(10-10)-oriented ZrTaC2 surface (space group R-3m), film thickness 3.7 Å
functional: PBE
work function: 3.2 eV